r2SCAN+rVV10 predicts that monoclinic Sn2TiS5Se [Cm, monoclinic] (remark: doubtful) has a hole mass (harmonic mean over directions) of 0.514 m_e.
r2SCAN+rVV10 gives trigonal Sn2Sb2Te5 [P-3m1, trigonal] a hole mass (harmonic mean over directions) of 0.109 m_e.
PBEsol predicts that MgBe3Se4 [P-43m] has a hole mass (harmonic mean over directions) of 0.429 m_e, a shear modulus (Hill average) of 34.33 GPa, a Young's modulus (Hill average) of 88.47 GPa, a highest zone-centre vibration of the computed cell of 540.2 cm⁻¹, an energy of mixing from MgSe and BeSe in the F-43m structure of 72.98 meV/atom and a Poisson's ratio (Hill average) of 0.288.
PBEsol+D3(BJ) predicts that trigonal BaMg2SbBi [P3m1, trigonal] has a hole mass (harmonic mean over directions) of 0.200 m_e.
PBEsol predicts that tetragonal ScAl4N5 (scandium aluminum nitride) [I-4m2, tetragonal] (remark: doubtful) has a hole mass (harmonic mean over directions) of 1.304 m_e.
r²SCAN predicts that rhombohedral Mg3AlGaO6 (magnesium aluminum gallium oxide) [R3m, rhombohedral] (remark: doubtful) has a hole mass (harmonic mean over directions) of 4.712 m_e.
rSCAN gives monoclinic In2Sb2TeS3Se2 [Pm, monoclinic] a hole mass (harmonic mean over directions) of 0.601 m_e.
LAK gives tetragonal MgLuNO [P4/mmm, tetragonal] a hole mass (harmonic mean over directions) of 0.333 m_e.
TPSS predicts that RbAsTe2 [R3m] has a hole mass (harmonic mean over directions) of 0.788 m_e.
TASK predicts that trigonal Zr2SnS2Se4 [P3m1, trigonal] has a hole mass (harmonic mean over directions) of 0.339 m_e.
PBEsol gives monoclinic Hg2Al3GaSe4 (mercury aluminum gallium selenide) [Cm, monoclinic] a hole mass (harmonic mean over directions) of 0.515 m_e, a highest zone-centre vibration of the computed cell of 447.6 cm⁻¹ and an energy of mixing from HgGa2Se2 and HgAl2Se2 in the C2/m structure of -5.369 meV/atom.
MGGAC predicts that rhombohedral CsAcTeSe [R3m, rhombohedral] (remark: doubtful) has a hole mass (harmonic mean over directions) of 0.921 m_e.